First-principles data

Task: estimate the r2SCAN+U result for CoGe(BO3)2 (space group R-3) (at 300 K).
Answer: frequency below which heat is carried in 100 nm grains (50%) 139 cm-1 and frequency below which heat is carried in 100 nm grains (90%) 298 cm-1

Q: What does r²SCAN give for BaLa2Sc2O7 (space group P42/mnm) (at 600 K)?
A: The frequency below which heat is carried in 100 nm grains (50%) is 55 cm-1 and the frequency below which heat is carried in 100 nm grains (90%) is 329 cm-1.

Task: estimate the r²SCAN result for triclinic AgCu(SeO4)2 (space group P-1, #2) (absolute temperature 300 K).
Answer: frequency below which heat is carried in 100 nm grains (50%) 59 cm-1 and frequency below which heat is carried in 100 nm grains (90%) 191 cm-1

Task: estimate the r²SCAN result for cubic Th3P4 (space group I-43d, #220) (absolute temperature 600 K).
Answer: frequency below which heat is carried in 100 nm grains (50%) 61 cm-1 and frequency below which heat is carried in 100 nm grains (90%) 118 cm-1

Q: What does r²SCAN give for orthorhombic AgCrZrS4 (space group Imma, #74) (absolute temperature 300 K)?
A: The frequency below which heat is carried in 100 nm grains (50%) is 49 cm-1 and the frequency below which heat is carried in 100 nm grains (90%) is 187 cm-1.

Task: estimate the r2SCAN+rVV10 result for GeS (space group P63mc) (at 600 K).
Answer: frequency below which heat is carried in 100 nm grains (50%) 72 cm-1 and frequency below which heat is carried in 100 nm grains (90%) 116 cm-1

Q: What does r2SCAN+rVV10 give for monoclinic Cs3InS3 (space group C2/m, #12) (absolute temperature 300 K)?
A: The frequency below which heat is carried in 100 nm grains (50%) is 22 cm-1 and the frequency below which heat is carried in 100 nm grains (90%) is 82 cm-1.

Task: estimate the r²SCAN result for rhombohedral RhF3 (space group R-3c, #167) (absolute temperature 600 K).
Answer: frequency below which heat is carried in 100 nm grains (50%) 93 cm-1 and frequency below which heat is carried in 100 nm grains (90%) 183 cm-1

Task: estimate the r²SCAN result for rhombohedral Ca2LaNbO6 (space group R3, #146) (absolute temperature 600 K).
Answer: frequency below which heat is carried in 100 nm grains (50%) 56 cm-1 and frequency below which heat is carried in 100 nm grains (90%) 230 cm-1

Task: estimate the r2SCAN+rVV10 result for monoclinic Ba12FeSi3S20 (space group Pm, #6) (absolute temperature 300 K).
Answer: frequency below which heat is carried in 100 nm grains (50%) 35 cm-1 and frequency below which heat is carried in 100 nm grains (90%) 72 cm-1

Q: What does r2SCAN+U give for MnAl2O4 spinel (space group Fd-3m) (at 600 K)?
A: The frequency below which heat is carried in 100 nm grains (50%) is 123 cm-1 and the frequency below which heat is carried in 100 nm grains (90%) is 417 cm-1.

Q: What does r2SCAN+rVV10 give for B1 CaPo (absolute temperature 300 K)?
A: The frequency below which heat is carried in 100 nm grains (50%) is 53 cm-1 and the frequency below which heat is carried in 100 nm grains (90%) is 72 cm-1.

Q: What does r²SCAN give for SrBi2Nb2O9 (space group Cmc21) (at 300 K)?
A: The frequency below which heat is carried in 100 nm grains (50%) is 130 cm-1 and the frequency below which heat is carried in 100 nm grains (90%) is 503 cm-1.

Task: estimate the r²SCAN result for Li2PtF6 (space group P42/mnm) (at 300 K).
Answer: frequency below which heat is carried in 100 nm grains (50%) 64 cm-1 and frequency below which heat is carried in 100 nm grains (90%) 217 cm-1

Q: What does r2SCAN+U give for YMnAlO5 (space group Pbam) (at 300 K)?
A: The frequency below which heat is carried in 100 nm grains (50%) is 116 cm-1 and the frequency below which heat is carried in 100 nm grains (90%) is 317 cm-1.

Q: What does r²SCAN give for rhombohedral Zn2AlCr3Se8 (space group R-3m, #166) (absolute temperature 600 K)?
A: The frequency below which heat is carried in 100 nm grains (50%) is 64 cm-1 and the frequency below which heat is carried in 100 nm grains (90%) is 134 cm-1.

Task: estimate the r²SCAN result for MgZnGeO4 (space group P4122) (at 600 K).
Answer: frequency below which heat is carried in 100 nm grains (50%) 88 cm-1 and frequency below which heat is carried in 100 nm grains (90%) 228 cm-1

Task: estimate the r2SCAN+U result for tetragonal ScGeMoO6 (space group P4_2nm, #102) (absolute temperature 600 K).
Answer: frequency below which heat is carried in 100 nm grains (50%) 115 cm-1 and frequency below which heat is carried in 100 nm grains (90%) 293 cm-1

Task: estimate the r²SCAN result for orthorhombic LiNdGeO4 (space group Pbcn, #60) (absolute temperature 600 K).
Answer: frequency below which heat is carried in 100 nm grains (50%) 70 cm-1 and frequency below which heat is carried in 100 nm grains (90%) 227 cm-1

Q: What does r²SCAN give for NiAs-type AlAs (absolute temperature 300 K)?
A: The frequency below which heat is carried in 100 nm grains (50%) is 111 cm-1 and the frequency below which heat is carried in 100 nm grains (90%) is 227 cm-1.

Q: What does r2SCAN+rVV10 give for rhombohedral SrCaY4S8 (space group R3m, #160) (absolute temperature 300 K)?
A: The frequency below which heat is carried in 100 nm grains (50%) is 52 cm-1 and the frequency below which heat is carried in 100 nm grains (90%) is 147 cm-1.

Task: estimate the r²SCAN result for SrO2 (space group C2/c) (at 300 K).
Answer: frequency below which heat is carried in 100 nm grains (50%) 93 cm-1 and frequency below which heat is carried in 100 nm grains (90%) 197 cm-1

Q: What does r2SCAN+U give for monoclinic MnVP2O7 (space group C2, #5) (absolute temperature 300 K)?
A: The frequency below which heat is carried in 100 nm grains (50%) is 137 cm-1 and the frequency below which heat is carried in 100 nm grains (90%) is 331 cm-1.

Task: estimate the r2SCAN+rVV10 result for hexagonal CrVS4 (space group P-6m2, #187) (absolute temperature 600 K).
Answer: frequency below which heat is carried in 100 nm grains (50%) 126 cm-1 and frequency below which heat is carried in 100 nm grains (90%) 219 cm-1

Q: What does r²SCAN give for monoclinic Ho2O2(SO4) (space group C2/c, #15) (absolute temperature 300 K)?
A: The frequency below which heat is carried in 100 nm grains (50%) is 91 cm-1 and the frequency below which heat is carried in 100 nm grains (90%) is 433 cm-1.

Q: What does r²SCAN give for monoclinic GaCrS3 (space group C2/c, #15) (absolute temperature 600 K)?
A: The frequency below which heat is carried in 100 nm grains (50%) is 56 cm-1 and the frequency below which heat is carried in 100 nm grains (90%) is 158 cm-1.

Task: estimate the r2SCAN+rVV10 result for trigonal BaMg2Sb2 (space group P-3m1, #164) (absolute temperature 300 K).
Answer: frequency below which heat is carried in 100 nm grains (50%) 63 cm-1 and frequency below which heat is carried in 100 nm grains (90%) 98 cm-1

Q: What does r²SCAN give for hexagonal LaTeF (space group P6_3/mmc, #194) (absolute temperature 300 K)?
A: The frequency below which heat is carried in 100 nm grains (50%) is 71 cm-1 and the frequency below which heat is carried in 100 nm grains (90%) is 124 cm-1.